DFT results

Task: estimate the r²SCAN result for PtPb$_2$ (I4/mcm).
Answer: V$_{zz}$(Pt) -13.5 ×10²¹ V/m², EFG asymmetry (Pt) 0.00 and EFG asymmetry (Pb) 0.49

Task: estimate the r²SCAN result for iridium-193 Mössbauer spectra of Sc$_6$Ru$_5$Ir (Immm).
Answer: electric quadrupole splitting at the iridium nucleus 0.11 mm/s

Task: estimate the r²SCAN+rVV10 with HSE06 band edges result for the FeCo(110)/PZT 50/50 (100) [perovskite (110)] contact (remark: this method failed a lab check: a barrier's change between two metals on one substrate).
Answer: Schottky barrier Φ$_n$ 0.60 eV and Schottky barrier Φ$_p$ 2.52 eV

Task: estimate the r²SCAN result for gold-197 Mössbauer spectra of CaMg$_2$Au$_2$In$_2$ (R$\bar{3}$m).
Answer: electric quadrupole splitting at the gold nucleus 1.98 mm/s, V$_{zz}$(Au) 18.7 ×10²¹ V/m² and EFG asymmetry (Au) 0.00

Task: estimate the r²SCAN+U result for NiIr2F9 (P321).
Answer: size of the spin moment per iridium atom with spin-orbit interaction included 0.02 μ_B

Q: What does r²SCAN with HSE06 band edges give for aluminum on the hafnium site in Y$_4$Hf$_3$O$_{12}$ (P$\bar{1}$) (Wyckoff 2i, x = 0.49, y = 0.99, z = 0.75, growth conditions giving the defect its lowest formation energy) (remark: further charges may be stable)?
A: The formation energy at the VBM for charge state 0 is 2.43 eV and the formation energy at the VBM for charge state -1 is 3.75 eV.

Task: estimate the HSE06 result for Na$_3$PmBi$_2$Te$_6$ (C2/m) (remark: 4f levels left out).
Answer: calculated energy gap including spin-orbit interaction 1.48 eV and calculated E$_g$^dir (with SOC) 1.66 eV

Q: What does r²SCAN give for ScIr$_5$Al$_4$ (P4/mmm)?
A: The energy of the lowest plasmon mode is 21.91 eV and the width of the photon-energy range with hyperbolic dispersion is 0.00 eV.